DFT results

formula	space group	system	functional	remark	ΔE$_{f}$ [eV]
Cu4Al3	R-3	neutral H interstitial, 28-atom cell, Al-rich	r²SCAN	-	1.31
Pb$_{3}$Ga$_{3}$Ge$_{2}$SbO$_{14}$	P321	Va$_\text{Ga}^{×}$, 46-atom supercell, referenced to the pure elements	HSE	-	8.98
Ga$_{9}$NAs$_{8}$	P31m	Va$_\text{Ga}^{×}$ (site 4 of 4), 36-atom supercell, referenced to the pure elements	MS-PBEl	doubtful: it includes the strain energy of another functional's geometry	2.78
YIrZn	Cmcm	neutral Y-on-Zn antisite, 36-atom cell, from the pure elements	vdW-DF-cx	doubtful: it includes the strain energy of another functional's geometry	0.26
Fe$_{3}$Co$_{4}$Si	I4/mmm	Va$_\text{Si}^{×}$, 32-atom supercell, referenced to the pure elements	MACE-MPA-0 (machine-learned potential)	-	3.01
Ca4BiTe2I	I4/mmm	neutral Li interstitial, 32-atom cell, from the pure elements	SevenNet-0 (machine-learned potential)	-	-0.01
W3MoS3Te5	P1	neutral Te vacancy (site 3 of 5), 24-atom cell, from the pure elements	SevenNet-0 (machine-learned potential)	doubtful: it includes the strain energy of another functional's geometry	2.08
Ti$_{6}$Ir$_{7}$Al$_{16}$	Fm$\bar{3}$m	Al$_\text{Ti}^{×}$, 29-atom supercell, referenced to the pure elements	HSE	doubtful: it includes the strain energy of another functional's geometry	-0.01
PbCd$_{5}$Se$_{6}$	R3	Se$_\text{i}^{×}$, 24-atom supercell, referenced to the pure elements	r²SCAN	-	1.02
Na$_{2}$YScSe$_{4}$	P2/m	Va$_\text{Sc}^{×}$, 32-atom supercell, referenced to the pure elements	GGA-PBEsol	doubtful	7.69
MgZn6Te7	R3m	neutral Te interstitial, 42-atom cell, from the pure elements	r²SCAN	-	1.88
Ti$_{6}$IrGe$_{2}$	P$\bar{6}$2m	O$_\text{i}^{×}$, 27-atom supercell, referenced to the pure elements	MACE-MPA-0 (machine-learned potential)	doubtful: it relaxed to a cell whose proportions differ from the given one's by over 8%	-3.51
BaCoSe2O8	R-3	neutral F interstitial, 36-atom cell, from the pure elements	r²SCAN	-	-0.29
ordered InP$_{0.4}$As$_{0.6}$	Cm	P$_\text{In}^{×}$ (site 2 of 5), 30-atom supercell, referenced to the pure elements	GGA-PBEsol	doubtful	1.85
LaOH	F$\bar{4}$3m	Va$_\text{O}^{×}$, 24-atom supercell, referenced to the pure elements	HSE	doubtful: it includes the strain energy of another functional's geometry	6.58
Ba2LaRuO6	P-1	neutral O vacancy (site 3 of 3), 30-atom cell, from the pure elements	GGA-PBEsol	not the ground state	3.90
NbWGeSi$_{3}$	P4mm	Va$_\text{Ge}^{×}$, 24-atom supercell, referenced to the pure elements	SevenNet-0 (machine-learned potential)	-	0.99
ScIn$_{3}$S$_{6}$	P2$_{1}$/m	Va$_\text{S}^{×}$ (site 5 of 6), 40-atom supercell, referenced to the pure elements	GGA-PBEsol	-	2.77
SrAgO$_{2}$	P4/mmm	H$_\text{i}^{×}$, 32-atom supercell, referenced to the pure elements	GGA-PBEsol	doubtful	-0.77
SnGe$_{4}$Si$_{7}$	P3m1	Sn$_\text{i}^{×}$, 36-atom supercell, referenced to the pure elements	HSE	doubtful: it includes the strain energy of another functional's geometry	3.83
Ti$_{7}$Al	Fm$\bar{3}$m	Va$_\text{Ti}^{×}$ (next to 12 Ti), supercell of 32 atoms, under aluminum-rich conditions	GGA-PBEsol	-	1.67
Sc$_{5}$AlN$_{6}$	Cmmm	Li$_\text{i}^{×}$, 24-atom supercell, referenced to the pure elements	r²SCAN	-	2.74
Mg$_{14}$InBi	P4/mmm	Va$_\text{Mg}^{×}$ (site 1 of 5), 32-atom supercell, referenced to the pure elements	SOGGA	-	0.82
K3WO3F3	R3	neutral K vacancy (site 2 of 3), 30-atom cell, from the pure elements	GGA-PBEsol	-	5.16